Calculated properties

We ran r2SCAN meta-GGA on Ag diffusion by exchange with a vacancy in nickel monoaluminide in Pm-3m (on Ni's site, paired with a vacancy of Ni) and found that its transition-state silver magnetic moment is 0.0 μB, its relaxation volume at the saddle point is 11.8 Å^3, its closest Ag-Al contact in the saddle-point configuration is 2.56 angstrom and its closest Ag-Ni contact in the saddle-point configuration is 2.77 angstrom.